When orthorhombic RhYGe (Pnma, #62) (geometry optimized at the r²SCAN level, axis convention b < a < c) is calculated with HSE06 hybrid DFT, the ρ₀λ product along a (constant mean free path approximation) is 33.0 ×10⁻¹⁶ Ω m², the resistivity–mean free path product for transport along b, constant-λ approximation is 18.5 ×10⁻¹⁶ Ω m², the product of bulk resistivity and electron mean free path for current along c, with constant mean free path is 29.5 ×10⁻¹⁶ Ω m² and the ρ<sub>0λ</sub> from the directionally averaged conductivity in the constant-mean-free-path approximation is 25.4 ×10⁻¹⁶ Ω m².
We ran HSE06 hybrid DFT on YCo2Si2 (I4/mmm) (remark: not checked against measurements) and found that its ρ₀λ product along a (constant mean free path approximation) is 22.6 ×10⁻¹⁶ Ω m², its product of bulk resistivity and electron mean free path for current along c, with constant mean free path is 10.1 ×10⁻¹⁶ Ω m² and its orientation-averaged ρ₀λ figure of merit in the constant-mean-free-path approximation is 16.1 ×10⁻¹⁶ Ω m².
When rhombohedral Bi<sub>3</sub>Se<sub>4</sub> (R-3m, #166) (r2SCAN lattice parameters and atomic positions) is calculated with r2SCAN with spin–orbit coupling (remark: without dispersion, so weakly bound layers or chains may lie too far apart), the ρ₀λ product along a (constant mean free path approximation) is 30.5 ×10⁻¹⁶ Ω m², the product of bulk resistivity and electron mean free path for current along c, with constant mean free path is 78.9 ×10⁻¹⁶ Ω m² and the ρ<sub>0λ</sub> from the directionally averaged conductivity in the constant-mean-free-path approximation is 38.3 ×10⁻¹⁶ Ω m².
We ran LAK on IrBi2 (P21/c) (r2SCAN structure, axes b < a < c) (remark: without dispersion, so weakly bound layers or chains may lie too far apart; its Fermi surface is small, so slight doping could change this greatly) and found that its ρ<sub>0λ</sub> from the directionally averaged conductivity in the constant-mean-free-path approximation is 224 ×10⁻¹⁶ Ω m².
We ran LAK on hexagonal Ni<sub>6</sub>Si<sub>2</sub>B (P-62m, #189) (r2SCAN lattice parameters and atomic positions) and found that its ρ₀λ product along a (constant mean free path approximation) is 15.7 ×10⁻¹⁶ Ω m², its product of bulk resistivity and electron mean free path for current along c, with constant mean free path is 7.60 ×10⁻¹⁶ Ω m² and its ρ<sub>0λ</sub> from the directionally averaged conductivity in the constant-mean-free-path approximation is 11.6 ×10⁻¹⁶ Ω m².
When fcc Tl (r2SCAN lattice parameters and atomic positions) is calculated with DFT (PBEsol) (remark: the lattice has imaginary phonons at 295 K in one or more functionals), the ρ₀ × λ, isotropic constant electron mean free path is 8.08 ×10⁻¹⁶ Ω m².
When Au4Al (P213) (r2SCAN structure) is calculated with LAK, the ρ₀ × λ, isotropic constant electron mean free path is 22.5 ×10⁻¹⁶ Ω m².
We ran HSE06 hybrid DFT on tetragonal CuYSb<sub>2</sub> (P4/nmm, #129) (r2SCAN lattice parameters and atomic positions) and found that its ρ₀λ product along a (constant mean free path approximation) is 14.4 ×10⁻¹⁶ Ω m², its product of bulk resistivity and electron mean free path for current along c, with constant mean free path is 56.9 ×10⁻¹⁶ Ω m² and its ρ<sub>0λ</sub> from the directionally averaged conductivity in the constant-mean-free-path approximation is 19.2 ×10⁻¹⁶ Ω m².
We ran LAK on cubic ZnCu<sub>2</sub>Zr (Fm-3m, #225) (r2SCAN lattice parameters and atomic positions) and found that its ρ₀ × λ, isotropic constant electron mean free path is 15.4 ×10⁻¹⁶ Ω m².
When orthorhombic Cu<sub>4</sub>Lu<sub>3</sub>Si<sub>4</sub> (Immm, #71) (r²SCAN geometry, a < b < c setting) is calculated with LAK, the ρ₀λ product along a (constant mean free path approximation) is 19.9 ×10⁻¹⁶ Ω m², the resistivity–mean free path product for transport along b, constant-λ approximation is 29.0 ×10⁻¹⁶ Ω m², the product of bulk resistivity and electron mean free path for current along c, with constant mean free path is 45.8 ×10⁻¹⁶ Ω m² and the ρ<sub>0λ</sub> from the directionally averaged conductivity in the constant-mean-free-path approximation is 28.1 ×10⁻¹⁶ Ω m².
When filled Re3B-type V<sub>3</sub>PN (r2SCAN-relaxed structure, a < c < b) is calculated with LAK, the ρ₀λ product along a (constant mean free path approximation) is 10.0 ×10⁻¹⁶ Ω m², the resistivity–mean free path product for transport along b, constant-λ approximation is 18.2 ×10⁻¹⁶ Ω m², the product of bulk resistivity and electron mean free path for current along c, with constant mean free path is 10.6 ×10⁻¹⁶ Ω m² and the ρ<sub>0λ</sub> from the directionally averaged conductivity in the constant-mean-free-path approximation is 12.0 ×10⁻¹⁶ Ω m².
When orthorhombic IrNb (Pmma, #51) is calculated with HSE06 hybrid DFT (remark: not checked against measurements; the lattice has imaginary phonons at 295 K in one or more functionals), the ρ₀λ product along a (constant mean free path approximation) is 11.3 ×10⁻¹⁶ Ω m², the resistivity–mean free path product for transport along b, constant-λ approximation is 6.68 ×10⁻¹⁶ Ω m², the product of bulk resistivity and electron mean free path for current along c, with constant mean free path is 9.02 ×10⁻¹⁶ Ω m² and the orientation-averaged ρ₀λ figure of merit in the constant-mean-free-path approximation is 8.59 ×10⁻¹⁶ Ω m².
When orthorhombic AlAuY (Pnma, #62) (geometry optimized at the r²SCAN level, axis convention b < a < c) is calculated with r2SCAN with spin–orbit coupling, the ρ₀λ product along a (constant mean free path approximation) is 34.2 ×10⁻¹⁶ Ω m², the resistivity–mean free path product for transport along b, constant-λ approximation is 11.3 ×10⁻¹⁶ Ω m², the product of bulk resistivity and electron mean free path for current along c, with constant mean free path is 31.1 ×10⁻¹⁶ Ω m² and the ρ<sub>0λ</sub> from the directionally averaged conductivity in the constant-mean-free-path approximation is 20.0 ×10⁻¹⁶ Ω m².
When tetragonal CuTlSe<sub>2</sub> (I-42d, #122) (r2SCAN lattice parameters and atomic positions) is calculated with HSE06 hybrid DFT (remark: its Fermi surface is small, so slight doping could change this greatly; it has a gap, or nearly one, in some functional, so may be no metal), the ρ₀λ product along a (constant mean free path approximation) is 5420 ×10⁻¹⁶ Ω m², the product of bulk resistivity and electron mean free path for current along c, with constant mean free path is 8650 ×10⁻¹⁶ Ω m² and the ρ<sub>0λ</sub> from the directionally averaged conductivity in the constant-mean-free-path approximation is 6190 ×10⁻¹⁶ Ω m².
We ran DFT (PBEsol) on TaRu (P4/mmm) (r2SCAN structure) (remark: the lattice has imaginary phonons at 295 K in one or more functionals) and found that its ρ₀λ product along a (constant mean free path approximation) is 6.54 ×10⁻¹⁶ Ω m², its product of bulk resistivity and electron mean free path for current along c, with constant mean free path is 4.88 ×10⁻¹⁶ Ω m² and its ρ<sub>0λ</sub> from the directionally averaged conductivity in the constant-mean-free-path approximation is 5.88 ×10⁻¹⁶ Ω m².
When hexagonal Al<sub>3</sub>Ga<sub>2</sub>Ba<sub>3</sub> (P6<sub>3</sub>/mmc, #194) (r2SCAN lattice parameters and atomic positions) is calculated with LAK, the ρ₀λ product along a (constant mean free path approximation) is 32.4 ×10⁻¹⁶ Ω m², the product of bulk resistivity and electron mean free path for current along c, with constant mean free path is 29.4 ×10⁻¹⁶ Ω m² and the ρ<sub>0λ</sub> from the directionally averaged conductivity in the constant-mean-free-path approximation is 31.3 ×10⁻¹⁶ Ω m².
We ran HSE06 hybrid DFT on cubic Ga<sub>2</sub>RuLi (Fm-3m, #225) (r2SCAN lattice parameters and atomic positions) and found that its ρ₀ × λ, isotropic constant electron mean free path is 8.71 ×10⁻¹⁶ Ω m².
When orthorhombic NiLuGe (Pnma, #62) (geometry optimized at the r²SCAN level, axis convention b < a < c) is calculated with LAK, the ρ₀λ product along a (constant mean free path approximation) is 19.0 ×10⁻¹⁶ Ω m², the resistivity–mean free path product for transport along b, constant-λ approximation is 10.6 ×10⁻¹⁶ Ω m², the product of bulk resistivity and electron mean free path for current along c, with constant mean free path is 25.9 ×10⁻¹⁶ Ω m² and the ρ<sub>0λ</sub> from the directionally averaged conductivity in the constant-mean-free-path approximation is 16.2 ×10⁻¹⁶ Ω m².
When cubic Ru<sub>3</sub>ScC (Pm-3m, #221) (r2SCAN lattice parameters and atomic positions) is calculated with HSE06 hybrid DFT, the ρ₀ × λ, isotropic constant electron mean free path is 15.3 ×10⁻¹⁶ Ω m².
When CaAuGa (Pnma) (r2SCAN structure, axes b < a < c) is calculated with DFT (PBEsol), the ρ₀λ product along a (constant mean free path approximation) is 26.4 ×10⁻¹⁶ Ω m², the resistivity–mean free path product for transport along b, constant-λ approximation is 16.1 ×10⁻¹⁶ Ω m², the product of bulk resistivity and electron mean free path for current along c, with constant mean free path is 15.7 ×10⁻¹⁶ Ω m² and the ρ<sub>0λ</sub> from the directionally averaged conductivity in the constant-mean-free-path approximation is 18.3 ×10⁻¹⁶ Ω m².
When orthorhombic RuTaTe<sub>4</sub> (Pmn2<sub>1</sub>, #31) (r²SCAN geometry, a < b < c setting) is calculated with LAK (remark: without dispersion, so weakly bound layers or chains may lie too far apart), the ρ₀λ product along a (constant mean free path approximation) is 21.2 ×10⁻¹⁶ Ω m², the resistivity–mean free path product for transport along b, constant-λ approximation is 130 ×10⁻¹⁶ Ω m², the product of bulk resistivity and electron mean free path for current along c, with constant mean free path is 183 ×10⁻¹⁶ Ω m² and the ρ<sub>0λ</sub> from the directionally averaged conductivity in the constant-mean-free-path approximation is 49.8 ×10⁻¹⁶ Ω m².
When cubic PtBaP (P2<sub>1</sub>3, #198) (r2SCAN lattice parameters and atomic positions) is calculated with HSE06 hybrid DFT, the ρ₀ × λ, isotropic constant electron mean free path is 61.1 ×10⁻¹⁶ Ω m².
When rhombohedral AuNi<sub>3</sub>Si<sub>6</sub> (R-3m, #166) (r2SCAN lattice parameters and atomic positions) is calculated with LAK, the ρ₀λ product along a (constant mean free path approximation) is 13.3 ×10⁻¹⁶ Ω m², the product of bulk resistivity and electron mean free path for current along c, with constant mean free path is 65.9 ×10⁻¹⁶ Ω m² and the ρ<sub>0λ</sub> from the directionally averaged conductivity in the constant-mean-free-path approximation is 18.1 ×10⁻¹⁶ Ω m².
When Heusler AlHfCu<sub>2</sub> is calculated with DFT (PBEsol) (remark: not checked against measurements), the ρ₀ × λ, isotropic constant electron mean free path is 11.6 ×10⁻¹⁶ Ω m².
We ran r2SCAN meta-GGA on cubic PtSbS (P2<sub>1</sub>3, #198) (r2SCAN lattice parameters and atomic positions) and found that its ρ₀ × λ, isotropic constant electron mean free path is 27.5 ×10⁻¹⁶ Ω m².
When hexagonal PbCaLi (P-6m2, #187) (r2SCAN lattice parameters and atomic positions) is calculated with r2SCAN meta-GGA, the ρ₀λ product along a (constant mean free path approximation) is 33.7 ×10⁻¹⁶ Ω m², the product of bulk resistivity and electron mean free path for current along c, with constant mean free path is 37.6 ×10⁻¹⁶ Ω m² and the ρ<sub>0λ</sub> from the directionally averaged conductivity in the constant-mean-free-path approximation is 34.9 ×10⁻¹⁶ Ω m².
We ran r2SCAN meta-GGA on cubic Bi<sub>2</sub>Pt<sub>3</sub>Se<sub>2</sub> (I2<sub>1</sub>3, #199) (r2SCAN lattice parameters and atomic positions) and found that its ρ₀ × λ, isotropic constant electron mean free path is 32.5 ×10⁻¹⁶ Ω m².
When orthorhombic Li<sub>7</sub>Ge<sub>2</sub> (Cmmm, #65) (DFT-r2SCAN optimised structure, c<sub>0</sub> < a<sub>0</sub> < b<sub>0</sub>) is calculated with DFT (PBEsol), the ρ₀λ product along a (constant mean free path approximation) is 60.7 ×10⁻¹⁶ Ω m², the resistivity–mean free path product for transport along b, constant-λ approximation is 137 ×10⁻¹⁶ Ω m², the product of bulk resistivity and electron mean free path for current along c, with constant mean free path is 25.3 ×10⁻¹⁶ Ω m² and the ρ<sub>0λ</sub> from the directionally averaged conductivity in the constant-mean-free-path approximation is 47.5 ×10⁻¹⁶ Ω m².
When YRh2Ge2 (I4/mmm) (r2SCAN structure) is calculated with r2SCAN meta-GGA, the ρ₀λ product along a (constant mean free path approximation) is 20.5 ×10⁻¹⁶ Ω m², the product of bulk resistivity and electron mean free path for current along c, with constant mean free path is 11.6 ×10⁻¹⁶ Ω m² and the ρ<sub>0λ</sub> from the directionally averaged conductivity in the constant-mean-free-path approximation is 16.3 ×10⁻¹⁶ Ω m².
When Hf2Ga (I4/mcm) (r2SCAN structure) is calculated with r2SCAN with spin–orbit coupling, the ρ₀λ product along a (constant mean free path approximation) is 15.6 ×10⁻¹⁶ Ω m², the product of bulk resistivity and electron mean free path for current along c, with constant mean free path is 8.20 ×10⁻¹⁶ Ω m² and the ρ<sub>0λ</sub> from the directionally averaged conductivity in the constant-mean-free-path approximation is 12.0 ×10⁻¹⁶ Ω m².
When Ni2AuSn4 (R-3m) (r2SCAN structure) is calculated with r2SCAN meta-GGA, the ρ₀λ product along a (constant mean free path approximation) is 10.5 ×10⁻¹⁶ Ω m², the product of bulk resistivity and electron mean free path for current along c, with constant mean free path is 24.1 ×10⁻¹⁶ Ω m² and the ρ<sub>0λ</sub> from the directionally averaged conductivity in the constant-mean-free-path approximation is 13.0 ×10⁻¹⁶ Ω m².
We ran DFT (PBEsol) on hexagonal Al<sub>9</sub>FeMg<sub>3</sub>Si<sub>5</sub> (P-62m, #189) (r2SCAN lattice parameters and atomic positions) and found that its ρ₀λ product along a (constant mean free path approximation) is 27.9 ×10⁻¹⁶ Ω m², its product of bulk resistivity and electron mean free path for current along c, with constant mean free path is 26.1 ×10⁻¹⁶ Ω m² and its ρ<sub>0λ</sub> from the directionally averaged conductivity in the constant-mean-free-path approximation is 27.3 ×10⁻¹⁶ Ω m².